First-principles data

Pca2_1 Hf0.5Zr0.5O2 (111) slab in vacuum (6 cation layers), polar axis c, Hf and Zr in alternate planes, with 1 × (OH⁻ added on the positive face and H⁺ added on the negative face), doped with 1 Ge for Hf per 45 Å² cell, dopants in the middle layers
functional: r2SCAN+rVV10
remark: not checked against measurements
solution energy (taking up rutile GeO2 and giving off monoclinic HfO2): 1.173 eV per Ge

a free-standing (110) film of 6 cation layers cut from rutile (P42/mnm) SnO2, 2×1 cell, bare, doped with 1 Ge for Sn per 43 Å² cell, dopants in the second cation layer
functional: LDA on r2SCAN+rVV10 geometries
remark: not checked against measurements
solution energy (taking up rutile GeO2 and giving off rutile SnO2): 0.580 eV per Ge
change on doping in the vacuum-level step (face near the dopants minus far face): 0.07 eV

a free-standing (101) film of 6 cation layers cut from anatase (I41/amd) TiO2, 2×1 cell, bare, doped with 1 Ge for Ti per 39 Å² cell, dopants in the second cation layer
functional: one-shot HSE06 on r2SCAN+rVV10 orbitals and geometries
remark: not checked against measurements
solution energy (taking up rutile GeO2 and giving off rutile TiO2): 0.362 eV per Ge